H2 adsorbed on a full inhibitor layer of ethanol (bound by EtOH + OH* → C2H5O* + H2O; 5.7 per nm²) on Co native oxide surface model: wurtzite CoO(0001), 5.7 OH/nm², all bridging (1.40 nm² cell) was studied in r2SCAN+rVV10 (remark: includes a rearrangement of the surface; the reference surface relaxed to a lower form), where its minimum interatomic distance between H of the adsorbed molecule and Co of the substrate surface equals 2.70 Å and its net QTAIM (Bader) charge of the adsorbed species equals -0.01 e.